Calculated properties

ScBiO3 (P21/c, #14), (001)-oriented surface, 11.3 Å slab / r2SCAN+rVV10 / electron affinity 2.4 eV
Zr2N2Te (P63/mmc, #194), (11-20)-oriented surface, 7.3 Å slab / r2SCAN+SOC / electron affinity 4.4 eV